Q: What does rev-vdW-DF2 give for the band of the rock of SiH2 bonded to two Si (one mode per cell) at the reacting site before the step H* + H* → H2(g) (with one atom from each of two neighbouring top atoms that aren't dimerised (SiH-H and SiH-H); each site atom also has an outer H) on H-terminated Si(001)-(2×1) (2.4 nm² cell) (remark: not checked against measurements; less sure, as it couples to atoms that were held)?
A: The surface-normal component of the infrared intensity per cell is 0.0 km/mol.

Q: What does PBEsol give for the band of the symmetric N-H stretch of weakly hydrogen-bonded NH2 bonded to Si (mixed with the symmetric N-H stretch of weakly hydrogen-bonded NH2 bonded to Hf and Si; one mode per cell) at the reacting site after the step N-H* + HfCl4 → N-HfCl3* + HCl on a-Si$_3$N$_4$ with NH$_2$ and NH surface densities of 4.3 and 4.3 nm⁻² (1.2 nm² cell) (remark: not checked against measurements; one small patch, and a learned potential made the glass; the product may have lower forms)?
A: The surface-normal component of the infrared intensity per cell is 7.1 km/mol.

Q: What does rev-vdW-DF2 give for the band of the rock of CH2 bonded to C and N (mixed with the rock of CH3 bonded to C; the lower in wavenumber of 2 such; 2 modes per cell) at the reacting site before the step O-SiH2(NEt2)* + H2O → O-SiH2(OH)* + HNEt2 (earlier: SiH2(NEt2)2 binds at O-H and loses NEt2 as HNEt2) on amorphous InGaZnO$_4$ slab bearing 6.9 OH per square nanometer of surface (1.2 nm² cell) (remark: not checked against measurements; one small patch, and a learned potential made the glass)?
A: The surface-normal component of the infrared intensity per cell is 0.8 km/mol.

Task: estimate the rev-vdW-DF2 result for the band of the bend of CH bonded to two C and Mo (mixed with the C-C stretch of CH bonded to two C and Mo; bend of CH bonded to two C and two Mo; the highest in wavenumber of 3 such; one mode per cell) at the reacting site after the step C5H5* → C5H4* + H* (earlier: Cp is adsorbed alone) on pristine Mo(110) slab (1.1 nm² cell) (remark: not checked against measurements; the product may have lower forms).
Answer: surface-normal component of the infrared intensity per cell 0.6 km/mol

Q: What does PBEsol give for the band of the antisymmetric W-C stretch of C bonded to O and W (one mode per cell) at the reacting site before the step W(CO)5* → W(CO)4* + CO* (earlier: W(CO)6 dissociates at its bond to CO) on bare Ru(0001) (1.0 nm² cell) (remark: not checked against measurements)?
A: The surface-normal component of the infrared intensity per cell is 0.4 km/mol.

Q: What does rev-vdW-DF2 give for the band of the bend of CH bonded to two C and Co (mixed with the bend of CH bonded to two C; the highest in wavenumber of 3 such; 2 modes per cell) at the reacting site after the step aniline → NHPh* + H* (aniline dissociates at a bond to H) on bare Co(0001) (0.8 nm² cell) (remark: not checked against measurements; the product may have lower forms)?
A: The surface-normal component of the infrared intensity per cell is 0.2 km/mol.

Q: What does PBEsol give for the band of the Si-O stretch of OH bonded to Si (mixed with the bend of OH bonded to Si; motion of the slab's own bonds; the higher in wavenumber of 2 such; one mode per cell) at the reacting site before the step O-SiMe3* + SiH2(NEt2)2 → O-SiH2(NEt2)* + SiMe3(NEt2) (earlier: SiMe3(NMe2) binds at O-H and loses NMe2 as HNMe2) on α-cristobalite SiO$_2$(101) slab bearing 4.9 single silanols (≡Si-OH) per square nanometer of surface (1.6 nm² cell) (remark: not checked against measurements)?
A: The surface-normal component of the infrared intensity per cell is 0.0 km/mol.

Q: What does PBEsol give for the band of the S-C stretch of CH2 bonded to C and S (one mode per cell) at the reacting site after the step OH* + EtSH → SEt* + H2O on hydroxylated monoclinic HfO2(-111), with 2.3 terminal OH and 2.3 bridging OH per nm² (1.3 nm² cell) (remark: not checked against measurements; the product may have lower forms; rough, from few k-points)?
A: The in-plane infrared intensity I$_x$ + I$_y$ per cell is 2.0 km/mol.

Task: estimate the rev-vdW-DF2 result for the band of the antisymmetric Hf-O stretch of O bonded to Hf and three La (mixed with the antisymmetric La-O stretch of O bonded to Hf and three La; one mode per cell) at the reacting site after the step O-H* + O-HfCl3* → (O)2HfCl2* + HCl (earlier: HfCl4 binds at O-H and loses Cl as HCl) on hydroxylated (0001) surface of hexagonal La$_2$O$_3$ with 10.0 OH groups per square nanometer (1.2 nm² cell) (remark: not checked against measurements; one of several forms of this termination; the product may have lower forms; less sure, as it couples to atoms that were held).
Answer: surface-normal component of the infrared intensity per cell 0.0 km/mol

Q: What does r2SCAN+rVV10 give for the band of the C-H stretch of CH bonded to two C, Ir and Ru (one mode per cell) at the reacting site after the step Ru(EtCp)2 → C14H17Ru* + H* (Ru(EtCp)2 dissociates at a C-H bond of an ethyl's CH3) on pristine Ir(111) slab (1.0 nm² cell) (remark: not checked against measurements; the product may have lower forms)?
A: The surface-normal component of the infrared intensity per cell is 4.2 km/mol.

Q: What does r2SCAN+rVV10 give for the band of the antisymmetric deformation of CH3 bonded to Si (mixed with the antisymmetric deformation of CH3 bonded to Al; 4 modes per cell) at the reacting site after the step SiMe3* → SiMe2* + Me* (earlier: SiMe3(NMe2) dissociates at its bond to NMe2) on bare Al(111) (1.1 nm² cell) (remark: not checked against measurements; the product may have lower forms)?
A: The surface-normal component of the infrared intensity per cell is 2.1 km/mol.

Q: What does r2SCAN+rVV10 give for the band of the rock of CH3 bonded to N (the highest in wavenumber of 3 such; 3 modes per cell) at the reacting site after the step O-H* + Hf(NMe2)4 → O-Hf(NMe2)3* + HNMe2 on AlN(10-10) with all Al on-top sites singly occupied by OH and all N on-top sites by H (0.9 nm² cell) (remark: not checked against measurements; noisy force constants; the product may have lower forms)?
A: The surface-normal component of the infrared intensity per cell is 14 km/mol.

Task: estimate the r2SCAN+rVV10 result for the band of the antisymmetric Al-O stretch of O bonded to three Al and Mo (2 modes per cell) at the reacting site after the step MoCl5 → MoCl4* + Cl* on clean alpha-Al$_2$O$_3$ (0001) (1.4 nm² cell) (remark: not checked against measurements; the product may have lower forms; less sure, as it couples to atoms that were held).
Answer: surface-normal component of the infrared intensity per cell 38 km/mol